We ran HSE06 on Y at the Hf position in polar orthorhombic hafnium(IV) oxide in Pca2₁ (charge +1, spin 1, about C1 symmetry, nucleus: O with 2 Hf at 2.11 to 2.14 Å, 1 O at 2.32 Å and 1 Y at 2.37 Å, 4.39 Å from the atom with the most spin) (remark: a lower, rearranged state exists; the defect's images may have set the spin's place; the electron may be partly the host's own) and found that its principal ¹⁷O hyperfine value (smallest in size) is 18.3 MHz, its principal ¹⁷O hyperfine value (middle in size) is 19.1 MHz, its principal ¹⁷O hyperfine value (largest in size) is -118 MHz and its core-polarization part of the isotropic ¹⁷O hyperfine coupling is 39.1 MHz.